First-principles data

According to r2SCAN+rVV10 shifted to the HSE06 gap, C6H9Cl3O (No. 14) has a zero-frequency electronic refractive index of 1.62, an ε∞ of 2.62, an index of refraction at 589 nm of 1.63, a long-wavelength birefringence of 0.058, a birefringence Δn at 589 nm of 0.062 and a Vd of 58.

At the r2SCAN+rVV10 shifted to the HSE06 gap level, Br2Cu2ITl (No. 11) shows a zero-frequency electronic refractive index of 2.26, an ε∞ of 5.09, an index of refraction at 589 nm of 2.37, a long-wavelength birefringence of 0.057, a birefringence Δn at 589 nm of 0.071 and a Vd of 15.

According to r2SCAN shifted to the HSE06 gap, Na2Rh2S6U (No. 12) has a zero-frequency electronic refractive index of 2.74, an ε∞ of 7.50, an index of refraction at 589 nm of 3.12, a long-wavelength birefringence of 0.497, a birefringence Δn at 589 nm of 0.986 and a lowest photon energy with direct absorption coefficient α_dir ≥ 1 μm⁻¹ of 1.83 eV.

According to r2SCAN shifted to the HSE06 gap, Cl2F4K2Se (No. 139) has a zero-frequency electronic refractive index of 1.81, an ε∞ of 3.28, an index of refraction at 589 nm of 1.90, a long-wavelength birefringence of 0.432, a birefringence Δn at 589 nm of 0.581 and a lowest photon energy with direct absorption coefficient α_dir ≥ 1 μm⁻¹ of 3.74 eV.

At the r2SCAN shifted to the HSE06 gap level, BaH2O8Te2 (No. 14) shows a zero-frequency electronic refractive index of 1.79, an ε∞ of 3.20, an index of refraction at 589 nm of 1.81, a long-wavelength birefringence of 0.072, a birefringence Δn at 589 nm of 0.077 and a Vd of 42.

At the r2SCAN+rVV10 shifted to the HSE06 gap level, Rb3K2AuBi2 (R-3m) shows a zero-frequency electronic refractive index of 2.76, an ε∞ of 7.62, an index of refraction at 589 nm of 4.27, a long-wavelength birefringence of 0.716, a birefringence Δn at 589 nm of 3.197 and a lowest photon energy with direct absorption coefficient α_dir ≥ 1 μm⁻¹ of 1.46 eV.

According to r2SCAN+U shifted to the HSE06 gap, FrFe(SO4)2 (P-3) has a zero-frequency electronic refractive index of 1.69, an ε∞ of 2.84, an index of refraction at 589 nm of 1.73, a long-wavelength birefringence of 0.002, a birefringence Δn at 589 nm of 0.004 and a Vd of 21.

At the r2SCAN shifted to the HSE06 gap level, TiRhAs (F-43m) shows a zero-frequency electronic refractive index of 3.99, an ε∞ of 15.9, an index of refraction at 589 nm of 5.02, a lowest photon energy with direct absorption coefficient α_dir ≥ 1 μm⁻¹ of 2.37 eV, a calculated onset energy in excess of the band gap Eg of 0.74 eV and a lowest photon energy with direct absorption coefficient α_dir ≥ 10 μm⁻¹ of 2.43 eV.

According to r2SCAN shifted to the HSE06 gap, LaGe3N5 (P212121) has a zero-frequency electronic refractive index of 2.26, an ε∞ of 5.13, an index of refraction at 589 nm of 2.33, a long-wavelength birefringence of 0.019, a birefringence Δn at 589 nm of 0.019 and a Vd of 26.

At the r2SCAN+rVV10 shifted to the HSE06 gap level, Br6GaHfNa (No. 163) shows a zero-frequency electronic refractive index of 2.04, an ε∞ of 4.17, an index of refraction at 589 nm of 2.15, a long-wavelength birefringence of 0.007, a birefringence Δn at 589 nm of 0.014 and a Vd of 12.

According to r2SCAN shifted to the HSE06 gap, ordered K0.2Na0.8H (No. 12) has a zero-frequency electronic refractive index of 1.64, an ε∞ of 2.70, an index of refraction at 589 nm of 1.69, a long-wavelength birefringence of 0.004, a birefringence Δn at 589 nm of 0.006 and a Vd of 18.

According to r2SCAN+U+rVV10 shifted to the HSE06 gap, Br8CoNa6 (No. 166) has a zero-frequency electronic refractive index of 1.71, an ε∞ of 2.93, an index of refraction at 589 nm of 1.74, a Vd of 34, a lowest photon energy with direct absorption coefficient α_dir ≥ 1 μm⁻¹ of 4.34 eV and a calculated onset energy in excess of the band gap Eg of 0.34 eV.

At the r2SCAN shifted to the HSE06 gap level, B6CdHfO18Sr6 (No. 148) shows a zero-frequency electronic refractive index of 1.74, an ε∞ of 3.02, an index of refraction at 589 nm of 1.76, a long-wavelength birefringence of 0.015, a birefringence Δn at 589 nm of 0.016 and a Vd of 59.

At the r2SCAN+rVV10 shifted to the HSE06 gap level, SnTe6Ti (No. 12) shows a zero-frequency electronic refractive index of 4.62, an ε∞ of 21.3, an index of refraction at 589 nm of 3.99, a long-wavelength birefringence of 1.824, a birefringence Δn at 589 nm of 1.072 and a lowest photon energy with direct absorption coefficient α_dir ≥ 1 μm⁻¹ of 0.81 eV.

According to r2SCAN+U+rVV10 shifted to the HSE06 gap, Br4K2Mn (No. 11) has a zero-frequency electronic refractive index of 1.70, an ε∞ of 2.91, an index of refraction at 589 nm of 1.74, a long-wavelength birefringence of 0.014, a birefringence Δn at 589 nm of 0.014 and a Vd of 33.

At the r2SCAN+U shifted to the HSE06 gap level, Cs3F6Ti (No. 71) shows a zero-frequency electronic refractive index of 1.51, an ε∞ of 2.27, an index of refraction at 589 nm of 1.52, a long-wavelength birefringence of 0.004, a birefringence Δn at 589 nm of 0.004 and a Vd of 71.

At the r2SCAN shifted to the HSE06 gap level, Gd2O7Ti2 (No. 36) shows a zero-frequency electronic refractive index of 2.15, an ε∞ of 4.63, an index of refraction at 589 nm of 2.20, a long-wavelength birefringence of 0.015, a birefringence Δn at 589 nm of 0.015 and a Vd of 32. In the lab, Gd2O7Ti2 (Fd-3m) shows a refractive index of 2.34 (film, approximate).

At the r2SCAN shifted to the HSE06 gap level, K2O26PdS8 (No. 2) shows a zero-frequency electronic refractive index of 1.60, an ε∞ of 2.56, an index of refraction at 589 nm of 1.62, a long-wavelength birefringence of 0.067, a birefringence Δn at 589 nm of 0.077 and a Vd of 47.

At the r2SCAN+rVV10 shifted to the HSE06 gap level, C12H12BN8O4PbRe (No. 2) shows a zero-frequency electronic refractive index of 1.82, an ε∞ of 3.31, an index of refraction at 589 nm of 1.86, a long-wavelength birefringence of 0.083, a birefringence Δn at 589 nm of 0.088 and a Vd of 29.

According to r2SCAN+rVV10 shifted to the HSE06 gap, C22H36CdN6O10S4 (No. 2) has a zero-frequency electronic refractive index of 1.78, an ε∞ of 3.17, an index of refraction at 589 nm of 1.83, a long-wavelength birefringence of 0.222, a birefringence Δn at 589 nm of 0.271 and a Vd of 20.

At the r2SCAN shifted to the HSE06 gap level, Ba3MgO6Rh (No. 167) shows a zero-frequency electronic refractive index of 2.29, an ε∞ of 5.24, a long-wavelength birefringence of 0.415, a birefringence Δn at 589 nm of 0.983, a lowest photon energy with direct absorption coefficient α_dir ≥ 1 μm⁻¹ of 1.70 eV and a calculated onset energy in excess of the band gap Eg of 0.13 eV.

According to r2SCAN shifted to the HSE06 gap, K2O7Si2Zr (No. 14) has a zero-frequency electronic refractive index of 1.67, an ε∞ of 2.80, an index of refraction at 589 nm of 1.69, a long-wavelength birefringence of 0.033, a birefringence Δn at 589 nm of 0.035 and a Vd of 54. Measurements on it find a refractive index of 1.715 (khibinskite, at 589 nm, greatest principal value).

At the r2SCAN+rVV10 shifted to the HSE06 gap level, GaInSe5Sr2 (No. 36) shows a zero-frequency electronic refractive index of 2.57, an ε∞ of 6.61, an index of refraction at 589 nm of 2.87, a long-wavelength birefringence of 0.103, a birefringence Δn at 589 nm of 0.215 and a lowest photon energy with direct absorption coefficient α_dir ≥ 1 μm⁻¹ of 2.22 eV.

At the r2SCAN+rVV10 shifted to the HSE06 gap level, ordered Cs0.5Rb0.5SrAs (No. 99) shows a zero-frequency electronic refractive index of 2.39, an ε∞ of 5.72, an index of refraction at 589 nm of 2.85, a long-wavelength birefringence of 0.007, a birefringence Δn at 589 nm of 0.001 and a lowest photon energy with direct absorption coefficient α_dir ≥ 1 μm⁻¹ of 2.20 eV.